| Formula | Space group | Case | Functional | Remark | DOS at E_F [states/(eV atom)] |
|---|---|---|---|---|---|
| Rh | No. 225 | free-standing (110) nanofilm (thickness 0.94 nm), 7-atomic-layer-thick film | r2SCAN meta-GGA | magnetic here, unlike the bulk, perhaps spuriously; functionals differ widely on its moments; another spin state competes | 1.43 |